First-principles data

Formula; Symmetry; System; Functional; Remark; Result
K2Te; Fm-3m; +4.5% uniaxial strain along [001], other dimensions held; LDA; -; "elastic strain energy 5.371 meV atom⁻¹; axial stress under uniaxial loading (tensile positive) 1.178 GPa"
Ga₂AgCuS₂Se₂; P1, No. 1; -; mBJ; -; m_e* 0.20 m0
ZnLu₂BaSe₅; I4/mcm, No. 140; -; PET-MAD-S 1.6 (machine-learned potential); -; "shear modulus (VRH average) 32.83 GPa; modulus of elasticity (Hill average) 84.07 GPa; elastic stiffness c11 98.20 GPa; elastic stiffness c12 47.36 GPa; elastic stiffness c13 39.35 GPa; elastic stiffness c33 127.5 GPa"
CsLiCdTeSe; C2221; -; HSE06; -; "highest Gamma-point phonon wavenumber of the calculated cell 308.5 1/cm; mixing enthalpy with respect to I-4m2 CsLiCdTe₂ and I-4m2 CsLiCdSe₂ 7.827 meV atom⁻¹"
AlZnLiSc; F-43m, No. 216; -; PET-OMAD-S (machine-learned potential); -; "polycrystalline longitudinal sound velocity 5.744 km/s; polycrystalline transverse sound velocity 3.360 km/s; Debye characteristic temperature from elastic data 442.4 K"
PdRuF6; R-3; +1% biaxial strain in the (0001) plane, other dimensions held; r2SCAN; -; "mean NN distance 1.956 angstrom; distance from palladium to the closest atom in its first coordination shell 2.162 angstrom; longest Pd bond length in the first coordination shell 2.162 angstrom"
PdCo₂Fe; P4mm, No. 99; -; r2SCAN; doubtful: it relaxed to a cell whose proportions differ from the given one's by over 8%; total magnetic moment per atom 1.81 μB/atom
Al2Sn2Se3S; Fmm2; -4.5% uniaxial strain along [010]; HISS; -; calculated E_gap 0.00 eV
La₂BaSe₃; P-3m1, No. 164; -; revTPSS; doubtful: it includes the strain energy of another functional's geometry; heat of formation -2.09 eV per atom
Y₃LaO; P4/mmm, No. 123; -; BEEF-vdW; doubtful: the cell and its end members may not have kept one structure; mixing enthalpy with respect to Pm-3m La₄O and Pm-3m Y₄O -19.35 meV atom⁻¹
AuPt₃Ca₂; R-3m, No. 166; -; vdW-DF-C09; -; density of states within about 0.2 eV of the Fermi energy 0.576 states/eV per atom
Pb6S5; C2/m; -; PBEsol; -; "density of states within about 0.4 eV of the Fermi energy 0.207 states/eV per atom; shear modulus (VRH average) 19.09 GPa; modulus of elasticity (Hill average) 50.22 GPa; ν (Hill average) 0.316; polycrystalline longitudinal sound velocity 2.989 km/s; polycrystalline transverse sound velocity 1.552 km/s"